PBEsol run on HfSr2Te4 in Pbam, #55 finished: isotropic shear modulus μ (Hill approximation) = 18.54 GPa, Young's modulus (Voigt–Reuss–Hill average) = 47.64 GPa, Hill-averaged Poisson ratio = 0.285, v_L (polycrystal) = 3.181 km s⁻¹, transverse sound velocity v_t of the polycrystalline aggregate = 1.745 km s⁻¹
MACE-MPA-0 (machine-learned potential) run on TiHfSe4 in Imma, #74 (remark: without LO-TO splitting) finished: highest phonon wavenumber at q = 0 (without LO–TO splitting) = 243 cm⁻¹
PET-OMat-S+D3(BJ) (machine-learned potential) run on ZrTi2H4 in Fd-3m, Sn substituting for Ti, 1 in 16 finished: ΔE_sub = -1.08 eV
rev-vdW-DF2 run on MoTiSeTe3 in P3m1, #156, neutral Se monovacancy (site 1 of 2), calculated in a cell of 36 atoms finished: density of states within about 0.4 eV of the Fermi energy = 0.650 states/eV per atom
r2SCAN+rVV10 run on Li2NaSb (110) in Fm-3m, #225, film 21.5 angstroms in thickness finished: ionisation energy = 3.92 eV
r2SCAN run on Zn5Cd3Te8 in Pmm2, #25, Bi substitutional on Te (site 5 of 6), 1 out of 16 finished: computed HOMO-LUMO gap = 0.000 eV
r2SCAN+SOC run on Mo5W5V2 in C2/m, #12, neutral Mo monovacancy (site 3 of 3), calculated in a cell of 36 atoms finished: density of states within about 0.4 eV of the Fermi energy = 0.539 states/eV per atom
PBEsol run on molybdenum mononitride (MoN) in P3m1, #156, Ti substitutional on Mo, 1 out of 18 finished: ΔE_sub = -3.33 eV
SevenNet-0 (machine-learned potential) run on ScInAl6N8 in P3m1, neutral Al vacancy (site 3 of 6), 48-atom cell, from the pure elements finished: ΔE_f = 8.93 eV
r2SCAN+SOC run on InTlF3 (110) in C2/m, #12, film 8.4 angstroms in thickness (remark: doubtful: it includes the strain energy of another functional's geometry) finished: specific surface energy = 0.24 J m⁻²
SOGGA11 run on HgAgF6 in P-1, #2, neutral Hg self-interstitial, 32-atom host supercell, chemical potentials taken from the elemental phases (remark: doubtful: it includes the strain energy of another functional's geometry) finished: ΔE_f = -3.16 eV
HSE06 run on Al6Ni (0001) in R-3, #148, film 11.2 angstroms in thickness (remark: doubtful: it includes the strain energy of another functional's geometry) finished: specific surface energy = 0.85 J m⁻²
PBEsol run on NiCu in C2/m, (001) surface, 15.4 Å film finished: density of states within about 0.2 eV of the Fermi energy = 1.089 states/eV per atom, max. atomic spin moment m_s = 0.283 μ_B
HSE06 run on PdTe2 in P-3m1, Cr substituting for Pd, 1 in 9 finished: ΔE_sub = 0.13 eV
r2SCAN run on Ti2AlC MAX phase in P63/mmc, Ir substituting for Al, 12.5% Ir finished: lattice parameter a = 3.039 Å, lattice parameter c = 13.69 Å, doped-site bond distance d_avg, averaged over the 12 nearest neighbours = 2.929 Å, volume change per atom = -1.226 %
HSE06 run on GaNi4Pt4, (100) surface slab, thickness: approx. 8 Å, indexing: ordered cell, substitution: Au for outermost Ni finished: density of states within about 0.2 eV of the Fermi energy = 0.442 states/eV per atom
HSE06 run on Y5Ni2Te in Fmmm, neutral O interstitial, 32-atom cell, from the pure elements (remark: doubtful: it includes the strain energy of another functional's geometry) finished: ΔE_f = -5.08 eV
LDA run on HgPbO3 in R-3, (11-20) surface, 11.6 Å film finished: ionisation energy = 6.82 eV
PBEsol run on Ga2SeS, Sb substitutional on Se in a sheet, 1 out of 8 finished: ΔE_sub = 2.37 eV
PBEsol run on In4HfMg3 in C2/m, #12 finished: lattice parameter a = 6.305 Å, b-axis length = 6.294 Å, lattice parameter c = 9.250 Å
HSE06 run on In3Te in Pnma (remark: doubtful: it includes the strain energy of another functional's geometry) finished: formation enthalpy = -0.13 eV per atom
HSE06 run on CaNaP in F-43m, #216 finished: formation enthalpy = -0.91 eV per atom
LDA run on SnGaMg5 in P4/mmm, #123, Al substitutional on Ga, 1 out of 8 (remark: doubtful) finished: density of states within about 0.4 eV of the Fermi energy = 0.284 states/eV per atom
PBEsol run on Ni3Rb2S4 (110) in Fmmm, #69, film 10.0 angstroms in thickness finished: specific surface energy = 0.86 J m⁻²